Simulation summary

According to HSEsol, the neutral Pt vacancy in PtPd4Se8 (space group R-3m) (52-site supercell) (remark: doubtful) has a D(E) averaged from about 0.4 eV below to about 0.4 eV above EF of 0.241 states/eV per atom. At the PBEsol+SOC level, CaLa5S8 (space group I-4) shows a D(E) averaged from about 0.4 eV below to about 0.4 eV above EF of 0.511 states/eV per atom. According to rev-vdW-DF2, a neutral H interstitial in ZrNbTe4 (space group P-3m1) (24-atom cell) has a D(E) averaged from about 0.4 eV below to about 0.4 eV above EF of 0.474 states/eV per atom. At the optB88-vdW level, Y substituting for Hf in HfTiTe4 (space group P2/m) (1 in 4) shows a D(E) averaged from about 0.4 eV below to about 0.4 eV above EF of 0.356 states/eV per atom. According to r²SCAN, CuAu3InSb (space group R3m) has a D(E) averaged from about 0.4 eV below to about 0.4 eV above EF of 0.291 states/eV per atom. At the HSE level, Ba2AgGa4Ge3 (space group C222) shows a D(E) averaged from about 0.4 eV below to about 0.4 eV above EF of 0.285 states/eV per atom. According to vdW-DF-cx, the neutral Ir vacancy in ordered W0.5Mo0.5Ru2Ir (space group Amm2) (32-site supercell) has a D(E) averaged from about 0.4 eV below to about 0.4 eV above EF of 0.797 states/eV per atom. According to GGA-PBEsol, V2Al3 (space group C2/m) (remark: doubtful: the average over energy may be far from the value at the Fermi level itself, and can even change the other way) has a D(E) averaged from about 0.4 eV below to about 0.4 eV above EF of 0.492 states/eV per atom. According to HSE03, a neutral H interstitial in Zr3B4 (space group Immm) (35-site supercell) has a D(E) averaged from about 0.4 eV below to about 0.4 eV above EF of 0.314 states/eV per atom. According to r²SCAN, Ti2MnFePt2Al2 (space group P-4m2) (remark: doubtful) has a D(E) averaged from about 0.4 eV below to about 0.4 eV above EF of 0.701 states/eV per atom, a spin polarisation near the Fermi level of -21.90 % and a largest local spin magnetic moment μ_spin of 3.086 μB. At the TM level, a substitutional Sn impurity at the Ge site in TiNi3Ge2 (space group P6_3/mmc) (on 1 of 12 sublattice sites) shows a D(E) averaged from about 0.4 eV below to about 0.4 eV above EF of 0.704 states/eV per atom. According to SOGGA11, a neutral Cu antisite on the Ag site (site 2 of 3) in Ag6Cu (space group I4/mmm) (35-site supercell) has a D(E) averaged from about 0.4 eV below to about 0.4 eV above EF of 0.278 states/eV per atom. According to optB88-vdW, a substitutional Sb impurity at the Se site (site 2 of 4) in TiHf2TaSe8 (space group P2/m) (on 1 of 16 sublattice sites) has a D(E) averaged from about 0.4 eV below to about 0.4 eV above EF of 0.346 states/eV per atom. According to LDA, Zn substituting for Ga (8-fold site) in Sr2Pt4PdGa3 (space group P-4m2) (1 in 12) has a D(E) averaged from about 0.4 eV below to about 0.4 eV above EF of 0.421 states/eV per atom. At the GGA-PBEsol level, Sn3Ge4Si5 (space group Cm) (remark: doubtful: it relaxed to a cell whose proportions differ from the given one's by over 8%) shows a D(E) averaged from about 0.4 eV below to about 0.4 eV above EF of 0.119 states/eV per atom. According to HSE, ordered Ta0.5Nb0.5W0.5Mo0.5 (space group Cmm2) (remark: doubtful) has a D(E) averaged from about 0.4 eV below to about 0.4 eV above EF of 0.564 states/eV per atom. According to GGA-PBEsol, Co substituting for Ni in Ru3NiAl4 (space group Pmmm) (16.7% Co) has a D(E) averaged from about 0.4 eV below to about 0.4 eV above EF of 0.581 states/eV per atom. According to r²SCAN, a neutral Ag antisite on the Pt site (site 3 of 5) in Pt12AgZn3 (space group P4/mmm) (32-site supercell) has a D(E) averaged from about 0.4 eV below to about 0.4 eV above EF of 0.721 states/eV per atom. At the GGA-PBEsol level, a substitutional Au impurity at the Pt site in Nb2PtSi2 (space group C2/m) (on 1 of 6 sublattice sites) shows a D(E) averaged from about 0.4 eV below to about 0.4 eV above EF of 0.448 states/eV per atom. According to MVS, a neutral Pt vacancy (5-fold site) in La2Pt3AuAl4 (space group P-4m2) (40-atom cell) has a D(E) averaged from about 0.4 eV below to about 0.4 eV above EF of 0.614 states/eV per atom. At the HSE level, Co6Fe3Al2In (space group Immm) shows a D(E) averaged from about 0.4 eV below to about 0.4 eV above EF of 0.355 states/eV per atom, a spin polarisation near the Fermi level of -31.77 %, a largest local spin magnetic moment μ_spin of 3.279 μB and an E_mix (ref. Co2FeAl and Co2FeIn, both Fm-3m) of 15.55 meV/atom. According to r²SCAN, a substitutional In impurity at the Zn site in Ca3Ni7Zn2 (space group C2/m) (on 1 of 6 sublattice sites) has a D(E) averaged from about 0.4 eV below to about 0.4 eV above EF of 0.741 states/eV per atom. At the OFR2 level, Sc2AsS (space group R-3m) shows a D(E) averaged from about 0.4 eV below to about 0.4 eV above EF of 0.406 states/eV per atom. According to HSE12s, a substitutional Bi impurity at the Sb site in Hf6IrSb2 (space group P31m) (on 1 of 6 sublattice sites) has a D(E) averaged from about 0.4 eV below to about 0.4 eV above EF of 0.468 states/eV per atom.